Calculated properties

compound & space group & case & method & remark & result \\
\hline
Si-I & - & Se-Sn pair (Se_Si–Sn_Si), total spin moment of 0 μB in the +2 charge state and 1 μB in the +1 charge state & r2SCAN & such values missed their lab check & structural relaxation energy of the q = +2 state from the atomic positions of the q = +1 state 0.03 eV; Huang–Rhys factor on the q = +2 potential energy surface, starting from the q = +1 structure 1.5; 1D effective phonon energy ħΩ, charge +2, +2/+1 CCD 23 meV; structural relaxation energy of the q = +1 state from the atomic positions of the q = +2 state 0.03 eV; Huang–Rhys factor on the q = +1 potential energy surface, starting from the q = +2 structure 1.4; 1D effective phonon energy ħΩ, charge +1, +2/+1 CCD 22 meV \\
4H-SiC & - & Cl-vacancy pair (Cl_C–Vac_Si), hk pair with h on the C sublattice and k on the Si sublattice, net magnetic moment 1 μB when the charge is 0 and 0 μB when it is -1 & r2SCAN & such values missed their lab check & structural relaxation energy of the q = 0 state from the atomic positions of the q = -1 state 0.27 eV; Huang–Rhys factor on the q = 0 potential energy surface, starting from the q = -1 structure 4.0; 1D effective phonon energy ħΩ, charge 0, 0/-1 CCD 56 meV; structural relaxation energy of the q = -1 state from the atomic positions of the q = 0 state 0.34 eV; Huang–Rhys factor on the q = -1 potential energy surface, starting from the q = 0 structure 4.7; 1D effective phonon energy ħΩ, charge -1, 0/-1 CCD 62 meV \\
wurtzite AlN & P63mc & Mg-H pair (Mg_Al–H_i), total spin moment of 1 μB in the -1 charge state and 0 μB in the -2 charge state & HISS & one charge is never the lowest (negative U); the pair isn't bound at some charges; such values missed their lab check & structural relaxation energy of the q = -1 state from the atomic positions of the q = -2 state 1.39 eV; Huang–Rhys factor on the q = -1 potential energy surface, starting from the q = -2 structure 20; 1D effective phonon energy ħΩ, charge -1, -1/-2 CCD 66 meV; structural relaxation energy of the q = -2 state from the atomic positions of the q = -1 state 1.70 eV; Huang–Rhys factor on the q = -2 potential energy surface, starting from the q = -1 structure 21; 1D effective phonon energy ħΩ, charge -2, -1/-2 CCD 76 meV \\